Al₃PAs₂ (I4̄m2), constrained to the Ga₃PAs₂ lattice
functional: GGA-PBEsol
hole mass (harmonic mean over directions): 0.266 m_e

Fe₃CrCo₂O₈ (R3̄m)
functional: MACE-MPA-0 (machine-learned potential)
volume: 11.2 Å³/atom

Cd6S5Se (P-4m2)
functional: PBE+D3(BJ)
calculated band gap: 0.93 eV

aluminium nitride (AlN) (P6₃/mmc)
functional: GGA-PBEsol
shear modulus (Hill average): 189.6 GPa
Young's modulus (Hill average): 454.7 GPa
energy relative to the wurtzite structure: 268.9 meV/atom
experimental value: AlN (P63mc): shear modulus = 131 GPa, Young's modulus = 345 GPa (bulk value)

W₂TeO₉ (Cmmm)
functional: PET-OMat-S (machine-learned potential)
shear modulus (Hill average): 108.7 GPa
Young's modulus (Hill average): 264.9 GPa
Poisson's ratio (Hill average): 0.219
longitudinal speed of sound in a polycrystal: 7.249 km/s
transverse speed of sound in a polycrystal: 4.347 km/s
elastic Debye temperature: 575.7 K

AlGaAsSb (P3m1), -2% (0001) biaxial strain
functional: rev-vdW-DF2
mean electron effective mass: 0.30 m_e

BaSb₂Te₄, sheet
functional: GLLB-SC
mean electron effective mass: 0.14 m_e

SnHfW₂Se₈ (C2/m)
functional: GGA-PBE
density of states within about 0.4 eV of the Fermi level: 0.479 states/eV per atom